With DFT (r2SCAN), we obtain for orthorhombic CaPd$_4$Al(110) in Cmmm a γ$_{surf}$ of 1.3 J/m².

With DFT-PBEsol, we obtain for η-Nb$_3$Ni$_2$Si(210) (NM calculation) a γ$_{surf}$ of 2.8 J/m².

Calculations on cubic Mg$_{16}$Al$_{13}$(100) in I-43m with DFT (r2SCAN) yield a γ$_{surf}$ of 0.8 J/m².

With DFT (r2SCAN), we obtain for orthorhombic Sc$_2$B$_3$C(010) in Pmma a γ$_{surf}$ of 3.2 J/m².

Calculations on monoclinic CaSb$_3$S$_3$Br$_5$(001) in Pm with r2SCAN+rVV10 (remark: may be polar) yield a γ$_{surf}$ of 0.3 J/m².

Calculations on orthorhombic Lu$_2$Ti$_3$O$_7$S$_2$(010) in Pbcm with DFT (r2SCAN) yield a γ$_{surf}$ of 0.3 J/m².

Calculations on cubic MgZrCo$_4$(110) in F-43m with DFT (r2SCAN) yield a γ$_{surf}$ of 2.2 J/m².

Calculations on the (112) surface of Sr5Ge3 in I4/mcm with DFT (r2SCAN) yield a γ$_{surf}$ of 0.6 J/m².

Calculations on beta-HfMo$_2$O$_8$(22-1) with DFT (r2SCAN) (remark: perhaps lowered by a distortion) yield a γ$_{surf}$ of 0.7 J/m².

Calculations on the (101) surface of Cs2K in P42/mnm with DFT (r2SCAN) yield a γ$_{surf}$ of 0.1 J/m².

Calculations on hexagonal KZr$_3$O$_2$N$_2$(0001) in P6$_3$mc with DFT (r2SCAN) yield a γ$_{surf}$ of 0.5 J/m².

With DFT (r2SCAN), we obtain for the (0001) surface of Nb2Mo3Ni7P11S2 in P3m1 (no spin) a γ$_{surf}$ of 0.1 J/m².

With DFT (r2SCAN), we obtain for tetragonal Ta$_2$Co$_2$GaAs(111) in I-42d (NM calculation) (remark: may be polar) a γ$_{surf}$ of 2.6 J/m².

With r2SCAN+rVV10, we obtain for CsGaS$_2$-mC16(110) in C2/c a γ$_{surf}$ of 0.2 J/m².

Calculations on the (10-10) surface of Cu3Pa7O19 in P63/m with DFT (r2SCAN) yield a γ$_{surf}$ of 1.1 J/m².

With DFT (r2SCAN), we obtain for tetragonal TiV$_2$Ru$_2$(110) in I4/mmm a γ$_{surf}$ of 2.7 J/m².

With DFT (r2SCAN), we obtain for triclinic Sb$_4$OS$_3$Br$_4$(100) in P1 a γ$_{surf}$ of 0.1 J/m².

With r2SCAN+U+rVV10, we obtain for triclinic Fe$_2$Cr$_3$O$_{12}$(01-1) in P-1 a γ$_{surf}$ of 0.4 J/m².

With DFT (r2SCAN), we obtain for orthorhombic Pd$_5$Cu$_2$Ge(031) in Pbam a γ$_{surf}$ of 1.6 J/m².

With r2SCAN+rVV10, we obtain for the (11-2) face of monoclinic SbO(PO$_4$) in C2/c a γ$_{surf}$ of 1.3 J/m².

With DFT (r2SCAN), we obtain for trigonal Ti$_4$Pt$_2$B$_9$(0001) in P3m1 a γ$_{surf}$ of 1.9 J/m².

Calculations on the (11-20) face of trigonal ZnH(OH) in P3m1 with DFT (r2SCAN) yield a γ$_{surf}$ of 0.4 J/m².

Calculations on monoclinic Ba$_{16}$TiOsW$_6$O$_{40}$(20-1) in Cm with DFT (r2SCAN) yield a γ$_{surf}$ of 0.5 J/m².

Calculations on trigonal Bi$_3$SCl$_7$(11-20) in P3m1 with r2SCAN+D4 yield a γ$_{surf}$ of 0.3 J/m².

With DFT (r2SCAN), we obtain for the (01-11) surface of Zr2Pd2N in P-3m1 a γ$_{surf}$ of 1.2 J/m².

Calculations on half-Heusler HfRhAs(100) with DFT (r2SCAN) yield a γ$_{surf}$ of 1.9 J/m².

With DFT (r2SCAN), we obtain for rhombohedral SrLaAlGeO$_6$(11-23) in R3 a γ$_{surf}$ of 1.4 J/m².

With DFT (r2SCAN), we obtain for hexagonal Sc$_3$WRe$_5$(11-21) in P6$_3$/mcm a γ$_{surf}$ of 2.9 J/m².

With r2SCAN+rVV10, we obtain for tetragonal Li$_2$Ag$_8$Pb$_5$Mg$_5$S$_{20}$(110) in I-4 a γ$_{surf}$ of 0.6 J/m².

With DFT (r2SCAN), we obtain for triclinic La$_8$LuSc$_7$SbAsSe$_{12}$S$_8$Br$_2$(100) in P1 a γ$_{surf}$ of 0.7 J/m².

Calculations on tetragonal PbCdBr$_4$(112) in I4$_1$/a with r2SCAN+rVV10 yield a γ$_{surf}$ of 0.3 J/m².

Calculations on the (110) surface of MgPd2Pb in Fm-3m with DFT (r2SCAN) yield a γ$_{surf}$ of 0.8 J/m².